[DFT (PBE)] AuGa2Pb2 [No. 41]: DOS within ~0.2 eV of EF = 0.478 states/eV per atom
[r2SCAN meta-GGA] Ti3Nb2N5 [Immm]: DOS within ~0.2 eV of EF = 0.447 states/eV per atom
[WC] In4NP2Sb [No. 160], under biaxial strain of +1% in the (0001) plane, other dimensions fixed: DOS within ~0.2 eV of EF = 0.128 states/eV per atom, E(ε) − E(0) = 2.231 meV/atom, average in-plane normal stress (+ tensile, − compressive) = 1.336 GPa
[WC] L12 PtNi3 [Pm-3m]: DOS within ~0.2 eV of EF = 1.587 states/eV per atom, mean carrier speed at the Fermi energy = 2.613 10⁵ m/s, spin polarization near EF = -64.86 %, largest single-site spin moment (m_max) = 0.691 Bohr magnetons
[vdW-DF-cx] GePdTi [No. 189], -2% [11-20] uniaxial strain: DOS within ~0.2 eV of EF = 0.497 states/eV per atom
[r²SCAN+rVV10] Ti2SiGe3 [P3m1]: DOS within ~0.2 eV of EF = 0.375 states/eV per atom
[r2SCAN meta-GGA] NbRu [No. 123], -0.5% [110] uniaxial strain: DOS within ~0.2 eV of EF = 1.064 states/eV per atom, mean carrier speed at the Fermi energy = 4.991 10⁵ m/s
[DFT (PBEsol)] CrNbSe4, 2D form: DOS within ~0.2 eV of EF = 0.437 states/eV per atom, spin polarization near EF = 12.84 %, largest single-site spin moment (m_max) = 2.441 Bohr magnetons